First-principles data

[r2SCAN meta-GGA] ZrSn3O8 (space group Pmn2_1): G-modulus = 98 GPa, E-modulus = 255 GPa
[r2SCAN+U] Nd2WO6 (space group P212121): G-modulus = 57 GPa, E-modulus = 149 GPa
[r2SCAN meta-GGA] La2ThSc3Bi4Sb2 (space group C2/m): G-modulus = 35 GPa, E-modulus = 88 GPa
[r2SCAN+rVV10] CaAg2Te2 (space group P-3m1): G-modulus = 16 GPa, E-modulus = 44 GPa
[r2SCAN meta-GGA] Cr3Tc2C4 (space group P6_3/mmc): G-modulus = 240 GPa, E-modulus = 588 GPa
[r2SCAN meta-GGA] ScTiRuIr (space group F-43m): G-modulus = 102 GPa, E-modulus = 263 GPa
[r2SCAN+rVV10] Zn2InNS2 (space group Cmc2_1): G-modulus = 40 GPa, E-modulus = 104 GPa
[r2SCAN+rVV10] MoSi2N4 (space group P6_3/mmc): G-modulus = 99 GPa, E-modulus = 240 GPa